Simulation summary

| formula | space group | method | density of states within about 0.2 eV of the Fermi energy [states/eV per atom] | G$_H$ [GPa] | Hill-averaged Young's modulus [GPa] | elastic stiffness coefficient c$_{11}$ [GPa] | elastic stiffness coefficient c$_{12}$ [GPa] | elastic stiffness coefficient c$_{44}$ [GPa] |
|---|---|---|---|---|---|---|---|---|
| Nb3AuN | Pm-3m | DFT (PBEsol) | 0.853 | 97.63 | 257.7 | 387.2 | 164.1 | 89.33 |